Calculated properties

reaction C2H6* → 2 CH3* on Mo/Si-terminated tetragonal MoSi2(110) by optB88-vdW//rev-vdW-DF2 (remark: the same calculation in rev-vdW-DF2 missed its lab check) -> reaction barrier measured from the adsorbed reactant 2.64 eV, TS energy vs. gas-phase reactant 2.24 eV
reaction RuCp2* → Ru(cyclo[CCHCHCHCH])(Cp)* + H* on Ru(0001) precovered with 7.5 CO per nm², surface cell area 1.59 nm² by harmonic transition-state theory on r²SCAN+rVV10//rev-vdW-DF2 (remark: the same calculation in rev-vdW-DF2 missed its lab check on clean surfaces' barriers; may be too fast, as any rise to the separated fragments isn't counted) -> log10 of the forward rate coefficient in s⁻¹ at 200 °C 9.5, log10 of the forward rate coefficient in s⁻¹ at 300 °C 10.2, log10 of the forward rate coefficient in s⁻¹ at 400 °C 10.6
bare monoclinic HfO2(-111), surface O atom (bonded to 2 Hf, and to Al of the adsorbate; level with the adsorbate-free surface's top heavy atom) beside intact adsorbed AlMe2(OiPr), coverage 0.76 per nm² by HSE06 ΔSCF on r²SCAN+rVV10 geometries (remark: its lab check passed, but had no case like this) -> O 1s core ionization energy (relative to the vacuum level of the surface with no adsorbate, calibrated using one experimental peak) 535.32 eV, O 1s CLS relative to the substrate component -0.16 eV
non-crystalline In–Ga–Zn oxide with [In]:[Ga]:[Zn] = 2:1:3, In atom (bonded to 5 O at 2.14 to 2.26 Å), defect-free quenched configuration #4 by r2SCAN (remark: such values missed their lab check, which had only other elements; a learned potential made the glass) -> ¹¹⁵In NQCC (C_Q) -251 MHz, electric-field-gradient (EFG) asymmetry η 0.45
clean iridium (111) surface, ordered monolayer of the phosphonic acid C6H2F5O3P (R-PO(OH)2 → RPO3H* + ½ H2, R = pentafluorophenyl) by BEEF-vdW on rev-vdW-DF2 geometries (remark: this kind of calculation missed its lab check) -> surface density that minimises the energy per adsorbed molecule (2.62, 3.14 and 3.93 compared) 3.93 molecules/nm²
NH₂* + O* → NH* + OH* on the Si-terminated HfSi(210) surface (b < c < a) by harmonic transition-state theory on optB88-vdW//rev-vdW-DF2 (remark: the same calculation in rev-vdW-DF2 missed its lab check on barriers) -> base-10 logarithm of the per-site forward rate constant in s⁻¹ at 200 °C and unit coverages -0.4, base-10 logarithm of the per-site forward rate constant in s⁻¹ at 300 °C and unit coverages 1.9, base-10 logarithm of the per-site forward rate constant in s⁻¹ at 400 °C and unit coverages 3.5, log10 of the reverse rate constant in s⁻¹ at 300 °C, per site at unit coverages 2.3
hexagonal MoC (P6̄m2, #187), migration of the Re interstitial by optB86b-vdW on r²SCAN geometries (remark: not checked against measurements) -> migration energy in the (001) plane 2.54 eV, upper bound on the barrier to 3D long-range migration, Em 3.77 eV, highest saddle-point energy along the Re diffusion path relative to bulk Re 11.58 eV, true interstitial energy above the ground-state configuration on a host lattice site 0.22 eV, interstitial migration energy Em along a path that never takes a substitutional site 2.32 eV
the aqueous oxidation of the Si-Si bond of Si(SiH3)3-SiH3 (a cluster model of silicon) by ClO⁻, 3 further explicit waters, etchant at 1 mol/L, multistep oxidation by r²SCAN-D4/SMD//B3LYP-D4 (remark: this method missed its lab check; no saddle was found, so a constrained structure stands in for it) -> first transition-state free energy referenced to the reactants at infinite separation (silicon–oxygen bond formation, 25 °C) 41.4 kJ mol⁻¹
amorphous Ga-Zn mixed oxide with a molar Ga-to-Zn ratio of 1:1, Ga atom (neighbours O at 1.81, 1.91, 1.92, 2.02 and 2.02 Å; nearest metal Zn at 2.82 Å), defect-free quenched configuration #3 by r²SCAN ΔSCF (remark: not checked against measurements; a learned potential made the glass) -> Ga 2p chemical shift in binding energy, referenced to the average of all Ga sites in the defect-free film -0.10 eV
vacancy on a Si site near the interface of pseudomorphic Si on Si₀.₇₅Ge₀.₂₅(001), 7.4 Å from interface 1 into the Si, bonded to 4 Si atoms by HSE06 (remark: one site in one model; this method missed its lab check) -> Fermi-contact term A_iso for Si-29, atom of highest spin density, q = +1 -284.3 MHz
amorphous In-Zn mixed oxide with a molar In-to-Zn ratio of 1:2, O atom (neighbours In at 2.06 Å (which has 3 O), In at 2.19 Å (6 O), In at 2.20 Å (6 O); 1.71 Å from the defect) at an O vacancy with two H 4.1 and 4.2 Å away (charge 0; as two H on metals; the missing O was bonded to 4 In; the metals nearest to the vacant site are In at 2.3 Å, In at 2.6 Å, In at 2.6 Å, In at 2.8 Å and Zn at 3.0 Å) by r2SCAN (remark: not checked against measurements; a learned potential made the glass; with the core hole its sign may differ) -> initial-state O 1s core-level binding energy shift relative to the O average in the defect-free film -0.31 eV, initial-state chemical shift of the O 1s XPS binding energy from the same atom's defect-free value -0.65 eV
reaction Al(CH3)2(Cp)* → Al(CH3)(Cp)* + CH3* on Al-terminated NiAl(100) by RPBE//rev-vdW-DF2 -> TS energy vs. gas-phase reactant -0.64 eV
short-circuited RuAl(110)/Hf₀.₅Zr₀.₅O₂(001)/RuAl(110) capacitor with a ferroelectric Pca2_1 film, 8 cation planes thick, ordered alloy, CsCl-type RuAl strained to fit the film, abrupt single-domain model, polarization counted from cubic fluorite, with 1 O removed for each outermost cation at its top interface, polarized toward the top interface, planes counted from the interface that the polarization points away from by r²SCAN+rVV10 (remark: not checked against measurements) -> mean cation Bader charge q_Bader in cation plane 7 2.65 e, mean cation Bader charge q_Bader in cation plane 8 1.98 e
cubic CoSi₂ (Fm3̄m, #225), freestanding 1.13 nm thick membrane with (110) surface orientation, made, 6-atomic-layer slab, ordered Cl adsorption on the top side at 5 × 10¹⁴ atoms/cm², conduction along [11̄0] at 300 K, site-projected within atomic spheres by r2SCAN -> relative contribution of atomic layer 6 from the top (cobalt and silicon) to the ballistic conductance 24.3 %
the reaction WOCl4(g) + 1/2 CH3CH(CH3)OH(g) → W(s) + 3/2 CO(g) + 4 HCl(g) by CCSD(T) with measured sublimation enthalpies -> reaction enthalpy at 298 K 2.78 eV
rutile TiO₂ (P4₂/mnm, #136), V_Ti, spin magnetic moments of 1 and 0 μB in charge states -1 and -2, respectively, metastable in charge state -2 by HISS (remark: one charge is never the lowest (negative U); depends on the cell's size) -> ΔQ in the one-dimensional configuration coordinate diagram (-1/-2) 2.86 amu^½ Å, largest shift in atomic position between the relaxed -1 and -2 charge states 0.22 Å